According to r2SCAN+rVV10, the (100) surface of NiGeSb [Pbca] (no spin) has a surface energy per unit area of 1.2 J m-2.